a-GaZnO (Ga:Zn = 1:2), Ga atom (neighbours O at 1.79, 1.81, 1.85 and 1.91 Å; nearest metal Zn at 2.78 Å; 3.56 Å from the defect) at an O vacancy (charge +1; the missing O was bonded to 2 Ga and 2 Zn; nearest metals Ga at 1.7 Å, Zn at 2.4 Å, Zn at 2.7 Å, Ga at 2.9 Å and Zn at 3.3 Å)
functional: r2SCAN
remark: a learned potential made the glass; it may ionize in a larger cell; this form is never the stable one in HSE06
s-channel spin population in the atom's projector augmented-wave sphere: 0.002 electrons
p-orbital spin population in the atom's PAW sphere: 0.001 electrons
d spin density integrated over the atom's PAW sphere: 0.001 electrons

one Cu atom on free-standing pristine monolayer 1H-TaS2, where it lands, in a periodic sheet of 48 atoms
functional: rev-vdW-DF2
work function Φ from the vacuum level on the atom's side: 5.70 eV

amorphous mixed oxide of indium, gallium and zinc in the atomic proportions 5:1:3, In atom (bonded to 5 O; to 6 O without the defect; 3.88 Å from the defect) at an O vacancy holding two H (charge 0; as two H on metals; the missing O was bonded to 3 In and 1 Zn; nearest metals In at 1.9 Å, In at 2.5 Å, In at 2.5 Å, Zn at 2.6 Å and In at 3.6 Å)
functional: LAK on r²SCAN geometries
remark: such values missed their lab check, which had only other elements; a learned potential made the glass
C_Q(¹¹⁵In): -321 MHz

bond scission of adsorbed SiH2F that gives SiHF* and H* on ruthenium (0001)
functional: r²SCAN+rVV10//rev-vdW-DF2
remark: not checked against measurements; a bond is so stretched that an adsorbate may be little more than its pieces
reaction energy with each species adsorbed separately: -0.16 eV

amorphous mixed oxide of indium, gallium and zinc in the atomic proportions 2:1:1, H atom (neighbours In at 1.88 Å (which has 4 O), In at 2.19 Å (5 O); nearest O at 2.73 and 2.89 Å) at an O vacancy holding one H (charge +1; as H on metal; the missing O was bonded to 4 In; nearest metals In at 2.0 Å, In at 2.3 Å, In at 2.5 Å, In at 2.7 Å and In at 3.6 Å)
functional: LAK on r²SCAN geometries
remark: such values missed their lab check, which had only other elements; a learned potential made the glass
²H quadrupole coupling C_Q (eQV_zz/h): 0.044 MHz
quadrupolar asymmetry parameter η_Q: 0.35

diamond-cubic Ge (space group Fd-3m, no. 227), C interstitial, at the measured lattice, charge +1, C2v symmetry
functional: RPBE
length of the shortest C–Ge bond at the defect center in a supercell of 64 lattice sites with single-k-point sampling: 1.864 Å

the gas-phase abstraction Rh(acac)(cod) + H → Rh(CH3C(O)CHC(CH2)O)(cod) + H2, acac: acetylacetonate, cod: 1,5-cyclooctadiene
functional: ωB97X-D3(BJ)
entropy of the doublet transition state relative to the separated reactants at 298 K and 1 bar: -94.5 J/(mol K)
zero-point vibrational energy contribution to the enthalpy of activation from separated reactants along the doublet path: -6.6 kJ mol⁻¹

diamond cubic Si (space group Fd-3m, no. 227), substitutional N, charge +1, no free-carrier scattering, 1e20 defects/cm³
functional: PBEsol (partly with r²SCAN force constants) + T-matrix and Boltzmann transport
remark: the same calculation in r2SCAN missed its lab check on dopants that give free carriers
thermal conductivity (lattice part, 200 K): 168 W m-1 K-1
thermal conductivity (lattice part, 400 K): 72.5 W m-1 K-1
thermal conductivity (lattice part, 600 K): 46.8 W m-1 K-1

zinc-blende InP (space group F-43m, no. 216), P antisite on the In site, in its lowest form at each charge
functional: r2SCAN
relaxation volume of the defect with charge +2, electron chemical potential at the VBM: -12.2 Å3
Ω_rel for q = +2 with E_F at the conduction-band minimum: 15.2 Å3
strain derivative of the defect formation energy, dE_f/dε, for biaxial tension in the (001) plane, q = +2, E_F at the VBM: 47 meV/%
strain coefficient of the formation energy for uniaxial stress along [110], tension positive, charge state q = +2, E_F = VBM: 23 meV/%

Pt on free-standing graphene with an N_4 divacancy (N substituting rim carbons), where it lands
functional: r²SCAN+rVV10
remark: this method missed its lab check
vertical distance from the sheet midplane: 0.01 Å

N_O in amorphous In-Ga-Zn-O (In:Ga:Zn = 4:2:3), at an O site originally bonded to Zn at 1.94 Å, In at 2.12 Å, In at 2.24 Å, In at 2.28 Å
functional: HISS
remark: a learned potential made the glass; not checked against measurements, and a related check on crystals missed; one site in one model
incorporation energy of ½N2 into the O vacancy (initial charge 0, final charge -1, Fermi energy at the CBM, negative if exothermic): -0.21 eV
incorporation energy of ½N2 into the O vacancy (initial charge +2, final charge -1, Fermi energy at the CBM, negative if exothermic): -0.93 eV

an isolated pair of neutral Cs and Pt atoms, lowest electronic state found, spin-unrestricted
functional: scalar-relativistic r²SCAN
excess of α over β electrons at an interatomic distance of 0.4 Å: 3
excess of α over β electrons at an interatomic distance of 0.45 Å: 3
excess of α over β electrons at an interatomic distance of 0.5 Å: 3
excess of α over β electrons at an interatomic distance of 0.6 Å: 3
excess of α over β electrons at an interatomic distance of 0.7 Å: 3
excess of α over β electrons at an interatomic distance of 0.8 Å: 3

hydroxylated monoclinic HfO2(-111), with 2.3 terminal OH and 2.3 bridging OH per nm², band of the rock of CH3 bonded to Si (the higher in wavenumber of 2 such; 3 modes per cell) at the reacting site after the step O-H* + SiMe2(NMe2)2 → O-SiMe2(NMe2)* + HNMe2, 1.3 nm² cell
functional: r²SCAN+rVV10
remark: the product may have lower forms
weight of the assigned motion in the band: 72 %

gas-phase reaction Ru(Me-amd)2(CO)2 + NH3 → Ru(NH2)(Me-amd)(CO)2 + HMe-amd, Me-amd: N,N'-dimethylacetamidinato
functional: PBE0-D3(BJ)
remark: not checked against measurements; the saddle lies below the separated products; the reactants first form a complex; the barrier from the reactants' complex may be much higher
enthalpy of activation at 298 K (one step, relative to separated reactants): -19.9 kJ mol⁻¹
ΔS_act at 298 K, 1 bar (one step, reactants at infinite separation): -171 J/(mol K)

sinoite (N2OSi2), N-vacancy pair (N(O)–V(O)), charge -1, Cs symmetry, local vibrational mode: the 2nd highest of 2, in a phonon gap
functional: PBEsol at r²SCAN's lattice
remark: its lab check passed, but had no case like this; the structure may be metastable in r2SCAN; may lie within the host's longitudinal optical band
ω_harm: 783 cm⁻¹

amorphous InGaZnO4 of low density (5.53 g/cm³), Ga atom (neighbours O at 1.79, 1.86, 1.91 and 1.92 Å; nearest metal Zn at 2.84 Å), defect-free, quenched sample 6
functional: HSE06 ΔSCF on r²SCAN geometries
remark: not checked against measurements; a learned potential made the glass
Ga 2p chemical shift in binding energy, referenced to the average of all Ga sites in the defect-free film: 0.27 eV